LDA on r2SCAN+rVV10 geometries gives a free-standing (001) film of 6 cation layers cut from monoclinic (P21/c) ZrO2 (2×1 cell, bare, doped with 1 Sr for Zr and 1 O vacancy per 54 Å² cell, dopants in the outermost cation layer) (remark: not checked against measurements) a dopant formation energy with rock-salt SrO as source and monoclinic ZrO2 as sink of -1.315 eV per Sr and a vacuum-level offset of the doped film minus that of the undoped film (dopant-side face relative to the opposite face) of -1.69 eV.